{"compound": "Pd4PtAg", "space_group": "Fddd, No. 70", "method": "r2SCAN + SOC", "m_orb(Pt) for M ∥ b [Bohr magnetons]": 0.161}
{"compound": "BaCuScTe2Se", "space_group": "Cmcm, No. 63", "system": "zirconium substituting for scandium", "method": "HSE06", "remark": "further charges may be stable", "(1+/0) charge transition level above the VBM [eV]": 0.75, "(1+/0) charge transition level below the CBM [eV]": 0.27}
{"compound": "Ba2HfTiO6", "space_group": "P4mm, No. 99", "system": "niobium substituting for hafnium, in the growth that favours it most", "method": "r2SCAN with HSE06 band edges", "defect formation energy ΔHD,q (q = +1, EF = EV) [eV]": -3.23, "defect formation energy ΔHD,q (q = 0, EF = EV) [eV]": 0.40, "defect formation energy ΔHD,q (q = -1, EF = EV) [eV]": 4.25}
{"compound": "Ca5Si2Sb", "space_group": "I4/mcm, No. 140", "method": "r²SCAN", "minimum Si–Si interatomic distance [Å]": 2.51, "nearest-neighbour bond length d(Ca–Si) [Å]": 3.05, "nearest-neighbour bond length d(Ca–Sb) [Å]": 3.31}
{"compound": "C49 ZrSi2(010)/cubic Rb2PbCl6(100) stack", "method": "r2SCAN+rVV10", "remark": "this method failed a lab check: work of separation", "interfacial work of separation [J/m2]": 0.42}
{"compound": "CrGeOS", "space_group": "P1, No. 1", "method": "r²SCAN", "maximum spin moment within an atomic sphere [Bohr magnetons]": 2.90}
{"compound": "TiF2", "space_group": "Pc, No. 7", "method": "r2SCAN+U+rVV10", "average Ti Bader charge [e]": 1.55, "average F Bader charge [e]": -0.78}
{"compound": "chalcopyrite AgGaSe2", "space_group": "I-42d, No. 122", "system": "on the r2SCAN structure", "method": "r2SCAN with independent particles and G0W0's gap, where absorption reaches 1 per μm", "calculated optical band gap energy [eV]": 1.76, "expt.": "band gap 1.8 eV (chalcopyrite, 298 K)"}
{"compound": "SrAu2Zn", "space_group": "Pnma, No. 62", "method": "r²SCAN", "Vzz at the Au nucleus [×10²¹ V/m²]": -21.5, "ηQ(Au)": 0.80}
{"compound": "Ca5PtAu2", "space_group": "Pbam", "method": "r²SCAN", "Vzz at the Pt nucleus [×10²¹ V/m²]": -17.5, "ηQ(Pt)": 0.32, "Vzz at the Au nucleus [×10²¹ V/m²]": 6.08, "ηQ(Au)": 0.33, "Au quadrupolar coupling magnitude [MHz]": 80.5, "highest-frequency Au NQR line [MHz]": 41.0}
{"compound": "In0.8125Ga0.1875As0.1875P0.6875Sb0.125/AlP0.4375Sb0.5625 on InP(001)", "method": "HSE06 + SOC", "remark": "the electron barrier from the first layer into the second and hole barrier from the first layer into the second missed their lab checks", "conduction-band edge of AlP0.4375Sb0.5625 above that of In0.8125Ga0.1875As0.1875P0.6875Sb0.125 [eV]": 0.542}
{"compound": "Ni3AuSi6", "space_group": "R-3m", "method": "r²SCAN", "Vzz at the Au nucleus [×10²¹ V/m²]": -27.2, "ηQ(Au)": 0.00, "Au quadrupolar coupling magnitude [MHz]": 360, "highest-frequency Au NQR line [MHz]": 180}
{"compound": "Ba2Pd3AuIn4", "space_group": "P-4m2, No. 115", "method": "r²SCAN", "ηQ(Ba)": 0.26, "Vzz at the Au nucleus [×10²¹ V/m²]": 22.2, "ηQ(Au)": 0.00}
{"compound": "half-Heusler LuNiSb", "space_group": "F-43m", "method": "r²SCAN", "e⁻ polaron eff. mass [m_e]": 0.68}
{"compound": "AuGa2Te4", "space_group": "P-42m, No. 111", "system": "197Au Mössbauer spectrum", "method": "r2SCAN+rVV10", "Mössbauer quadrupole splitting of gold [mm/s]": -0.86, "Vzz at the Au nucleus [×10²¹ V/m²]": -8.13, "ηQ(Au)": 0.00}
{"compound": "Ag2Al2TeSe3", "space_group": "C2", "method": "r2SCAN+rVV10 and r2SCAN", "hole polaron effective mass [m_e]": 0.65}